Simulation summary

Crystal & Space group & System & Functional & Remark & Emission width at 0 K (electron capture at charge +2) [eV] \\
\hline
4H-silicon carbide & #186 & Vac$_\text{C}$–O$_\text{C}$, on the hexagonal site of C and the quasi-cubic site of C, net spin 0 μB at charge +2 and 1 μB at charge +1 & r²SCAN & such values missed their lab check & 0.40 \\
monoclinic hafnium oxide & - & Vac$_\text{O}$–Vac$_\text{O}$, on the O site with 4 Hf neighbours at a mean 2.20 Å and the O site with 3 Hf neighbours at a mean 2.08 Å, net spin 0 μB at charge +2 and 1 μB at charge +1, in a metastable form at charge +2 & r²SCAN & the pair isn't bound at some charges; such values missed their lab check & 0.43 \\